Computed values

When cubic V₂SiO₄ in Fd3̄m, cubic (gap: own, wavelength: 589, thickness: 500) is calculated with r²SCAN+U with independent particles and r²SCAN+U's gap, the linear absorption coefficient at a wavelength of 589 nm is 0.00 per μm, the photovoltaic efficiency limit for an absorber thickness of 500 nm is 12.6 % and the IPA optical dielectric constant is 4.48.